DFT results

crystal  space group  case  functional  result
Cu2MgSiSe4  Pmn21  gap: HSE06, wavelength: 589, thickness: 500  r2SCAN+rVV10 with independent particles and HSE06's gap, at 589 nm  refractive index at 589 nm, if that lies below the direct gap 2.80; birefringence at 589 nm, if that lies below the direct gap 0.078
CaIrB  Cmce  (100) facet  DFT (r2SCAN)  adsorption energy of O by r2SCAN -0.85 eV; adsorption energy of C by r2SCAN 2.58 eV; adsorption energy of C less that of O by r2SCAN 3.429 eV